First-principles data

formula	symmetry	case	method	remark	result
monoclinic HfO2	P21/c	F migration by the vacancy mechanism, path: the lowest for long-range travel within one plane, on O's site, paired with a vacancy of O, charge +1	hybrid DFT (HSE06)	not checked against measurements	migration barrier 3.09 eV
diffusion of the pair of substitutional S and a vacancy on Rh sites in bulk CsCl-type RhAl	-	-	DFT (r2SCAN)	not checked against measurements	migration barrier 3.48 eV
Cu	Fm-3m	Mo migration by the vacancy mechanism, on Cu's site, paired with a vacancy of Cu	DFT (r2SCAN)	not checked against measurements	migration barrier (in all three dimensions) 0.85 eV; top of the highest hop in which the guest moves (above the lowest guest-vacancy pair) 0.85 eV; solute-vacancy binding energy (positive if they attract) 0.05 eV
body-centered cubic Ta	-	tantalum-vacancy-assisted migration of tantalum-site nickel, path: the lowest for long-range travel	RPBE	-	migration barrier 1.27 eV
MgO	-	interstitial phosphorus diffusion, path: the lowest for long-range travel, charge +3	DFT (r2SCAN)	not checked against measurements	migration barrier 1.89 eV
3C-SiC	F-43m	B migration by the vacancy mechanism, path: the lowest for long-range travel, on C's site, paired with a vacancy of C, charge +1	DFT (PBEsol)	not checked against measurements	migration barrier 5.08 eV; migration volume (positive if pressure raises the barrier) 2.7 Å³; slope of the migration barrier with tensile biaxial strain in the (001) plane (minimum over orientations) -221 meV/%; slope of the migration barrier with tensile biaxial strain in the (001) plane (maximum over orientations) 289 meV/%; slope of the migration barrier with tensile strain under uniaxial stress along [110] (minimum over orientations) -184 meV/%; slope of the migration barrier with tensile strain under uniaxial stress along [110] (maximum over orientations) 163 meV/%
diffusion of the Co self-interstitial along the coincidence interface of CoAl(110) with Si-terminated 3C-SiC(111)	-	8:11 coincidence cell, rotation angle 12.4°, SiC strained by 3.1% and -3.3%	DFT (PBEsol)	the same calculation in r2SCAN missed its lab check; an idealized interface; not relaxed in its magnetic state; the interface was relaxed in a higher electronic state	migration barrier (along [001]) 2.15 eV; migration barrier (along [1-10]) 2.06 eV; migration barrier in the easiest direction minus the bulk's 1.62 eV; migration barrier in the easiest direction minus the bulk's, plus the segregation energy -3.15 eV
Al adatom on Al-terminated A15 Mo3Al(111)	-	bulk-truncated surface, most stable termination	DFT (PBEsol)	the same calculation in r2SCAN missed its lab check on pure metals' adatoms; this ideal face wouldn't be stable in equilibrium	migration barrier 1.20 eV
diffusion of the Cu self-interstitial along the (101)[010] symmetric tilt grain boundary in θ-CuAl2	-	-	DFT (r2SCAN)	not checked against measurements; a lower structure of the clean boundary exists	migration barrier (along [010]) 0.97 eV; migration barrier (along [-101]) 0.97 eV; migration barrier in the easiest direction minus the bulk's 0.23 eV; migration barrier in the easiest direction minus the bulk's, plus the segregation energy -0.62 eV
TaN	P-6m2	ruthenium diffusion by exchange with a vacancy, substitutional on the N site, paired with V_N	PBEsol on r2SCAN geometries	not checked against measurements; activation energies built on it missed their lab check	migration barrier (within the (001) plane) 3.77 eV; upper bound on the migration barrier (in all three dimensions) 4.99 eV; top of the highest hop in which the guest moves (above the lowest guest-vacancy pair) 1.70 eV
Al vacancy on the Al-terminated (112) surface of I4/mmm Al4Ca	-	bulk-truncated surface, most stable termination	DFT (PBEsol)	the same calculation in r2SCAN missed its lab check on pure metals' adatoms; a lower path may exist	migration barrier (across [-110]) 1.00 eV; activation energy of diffusion, formation plus migration (across [-110], stoichiometric crystal at 300 °C) 1.79 eV
diffusion of the Co vacancy in bulk fluorite CoSi2	-	-	RPBE	not checked against measurements	migration barrier 2.32 eV
diffusion of the Al self-interstitial along the coincidence interface of Al3Sc(111) with N-terminated WC-type TaN(0001)	-	1:4 coincidence cell, rotation angle 0°, TaN strained by -1.6% and -1.6%	DFT (r2SCAN)	this method missed its lab check; an idealized interface	migration barrier (along [10-1]) 0.18 eV; migration barrier (along [-12-1]) 0.18 eV; migration barrier in the easiest direction minus the bulk's 0.10 eV; migration barrier in the easiest direction minus the bulk's, plus the segregation energy -0.52 eV
hexagonal La2O3	-	interstitial phosphorus diffusion, path: the lowest for long-range travel within one plane, charge -1	DFT (PBEsol)	not checked against measurements	migration barrier 0.98 eV; migration volume (positive if pressure raises the barrier) 0.9 Å³; slope of the migration barrier with tensile biaxial strain in the (001) plane 143 meV/%; slope of the migration barrier with tensile strain under uniaxial stress along [100] (minimum over orientations) -22 meV/%; slope of the migration barrier with tensile strain under uniaxial stress along [100] (maximum over orientations) 128 meV/%
Ag	Fm-3m	H migration by the interstitial mechanism, path: the lowest for long-range travel	RPBE	-	migration barrier 0.13 eV
Ta adatom on Ta2Si(101) (CuAl2-type, Si/Ta-terminated)	-	bulk-truncated surface, most stable termination	DFT (r2SCAN)	this method missed its lab check on pure metals' adatoms; its lowest form is Ta on Si's site plus Si adatom; this ideal face wouldn't be stable in equilibrium	migration barrier (along [-1-11]) 1.61 eV; activation energy of diffusion, formation plus migration (along [-1-11], stoichiometric crystal at 300 °C) 1.92 eV; migration barrier counted from the lowest metastable state on its path (along [-1-11]) 1.37 eV
alpha-Al2O3	-	interstitial fluorine diffusion, path: the lowest for long-range travel, charge -1	DFT (r2SCAN)	not checked against measurements	migration barrier 2.39 eV; migration volume (positive if pressure raises the barrier) 3.2 Å³; slope of the migration barrier with tensile biaxial strain in the (001) plane -43 meV/%; slope of the migration barrier with tensile strain under uniaxial stress along [100] (minimum over orientations) -16 meV/%; slope of the migration barrier with tensile strain under uniaxial stress along [100] (maximum over orientations) -15 meV/%
Pt2Si	I4/mmm	interstitial Pt	RPBE	the same calculation in r2SCAN missed its lab check on diffusion in compounds	migration barrier (in the basal plane) 0.81 eV; activation energy of diffusion, formation plus migration (in the basal plane, stoichiometric crystal at 300 °C) 3.37 eV; migration barrier (along c) 0.81 eV; activation energy of diffusion, formation plus migration (along c, stoichiometric crystal at 300 °C) 3.37 eV
Si	-	interstitial silver diffusion, path: the lowest for long-range travel, charge +1	hybrid DFT (HSE06)	-	migration barrier 0.41 eV
Al3Sc	Pm-3m	Sc vacancy	RPBE	the same calculation in r2SCAN missed its lab check on diffusion in compounds; a lower path may exist	migration barrier 3.24 eV; activation energy of diffusion, formation plus migration (stoichiometric crystal at 300 °C) 4.32 eV
the V adatom on Al/V-terminated D022 Al3V(112)	-	ideal cut	RPBE	the same calculation in r2SCAN missed its lab check on pure metals' adatoms; its lowest form is V on Al's site plus Al adatom; uses lower magnetic states in which it wasn't relaxed; this ideal face wouldn't be stable in equilibrium	migration barrier (along [11-1]) 1.30 eV; activation energy of diffusion, formation plus migration (along [11-1], stoichiometric crystal at 300 °C) 2.89 eV; migration barrier counted from the lowest metastable state on its path (along [11-1]) 0.98 eV; saddle-point energy relative to the unreconstructed defect (along [11-1]) 1.01 eV; migration barrier (across [11-1]) 1.97 eV; activation energy of diffusion, formation plus migration (across [11-1], stoichiometric crystal at 300 °C) 3.55 eV
TiAl3	I4/mmm	Na migration by the vacancy mechanism, on Al's site, paired with a vacancy of Al	DFT (r2SCAN)	not checked against measurements; an upper bound; activation energies built on it missed their lab check	migration barrier (within the (001) plane) 1.16 eV; upper bound on the migration barrier (in all three dimensions) 1.64 eV; top of the highest hop in which the guest moves (above the lowest guest-vacancy pair) 0.18 eV
CaSi2	R-3m	Si vacancy	RPBE	the same calculation in r2SCAN missed its lab check on diffusion in compounds; a lower path may exist	migration barrier (along c) 4.55 eV; activation energy of diffusion, formation plus migration (along c, stoichiometric crystal at 300 °C) 5.37 eV
single aluminum atom adsorbed on the Al/Cu-terminated (100) facet of C2/m-structured CuAl	-	ideally truncated crystal, lowest-energy surface termination, cell angle beta of 125 degrees	DFT (r2SCAN)	this method missed its lab check on pure metals' adatoms; a lower path may exist; this ideal face wouldn't be stable in equilibrium	migration barrier (across [0-10]) 1.04 eV; activation energy of diffusion, formation plus migration (across [0-10], stoichiometric crystal at 300 °C) 1.44 eV
W	Im-3m	tungsten vacancy (Va_W) diffusion, matrix self-diffusion	PBEsol on r2SCAN geometries	not checked against measurements	migration barrier (in all three dimensions) 1.77 eV
Al5W	P6_322	Al_W–V_W defect complex	RPBE	the same calculation in r2SCAN missed its lab check on diffusion in compounds; its lowest form is Al vacancy plus 2 × Al on W's site	migration barrier (in the basal plane) 4.26 eV; activation energy of diffusion, formation plus migration (in the basal plane, stoichiometric crystal at 300 °C) 7.04 eV; migration barrier counted from the lowest metastable state on its path (in the basal plane) 3.88 eV; saddle-point energy relative to the unreconstructed defect (in the basal plane) 4.05 eV; migration barrier (along c) 4.30 eV; activation energy of diffusion, formation plus migration (along c, stoichiometric crystal at 300 °C) 7.09 eV
C54-TiSi2	-	titanium-vacancy-assisted migration of titanium-site manganese, path: the lowest for long-range travel along one line	DFT (PBEsol)	not checked against measurements	migration barrier 4.11 eV
RuTi	Pm-3m	Al migration by the vacancy mechanism, on Ti's site, paired with a vacancy of Ti	RPBE on r2SCAN geometries	not checked against measurements; an upper bound; activation energies built on it missed their lab check	migration barrier (in all three dimensions) 2.50 eV; top of the highest hop in which the guest moves (above the lowest guest-vacancy pair) 2.13 eV
tetragonal intermetallic Ru₂Al₃	I4/mmm, tetragonal	Ru–Al vacancy pair	RPBE	the same calculation in r2SCAN missed its lab check on diffusion in compounds; uses lower magnetic states in which it wasn't relaxed	migration barrier (in the basal plane) 1.52 eV; activation energy of diffusion, formation plus migration (in the basal plane, stoichiometric crystal at 300 °C) 4.74 eV; migration barrier counted from the lowest metastable state on its path (in the basal plane) 1.32 eV
Ni adatom on Ni/Si-terminated δ-Ni2Si(001)	-	bulk-truncated surface, most stable termination	DFT (PBEsol)	the same calculation in r2SCAN missed its lab check on pure metals' adatoms; this ideal face wouldn't be stable in equilibrium	migration barrier (along [010]) 0.62 eV; migration barrier (across [010]) 1.23 eV
diffusion of the Al self-interstitial along the Σ9 (221)[1-10] symmetric tilt grain boundary in CsCl-type RuAl	-	-	RPBE	not checked against measurements; a path might leave an antisite behind; may depend on the cell's width	migration barrier (along [1-10]) 2.44 eV
Ir	Fm-3m	single vacancy (VIr)	RPBE	the same calculation in r2SCAN missed its lab check on diffusion in compounds, but not in pure metals	migration barrier 2.51 eV; activation energy of diffusion, formation plus migration 4.05 eV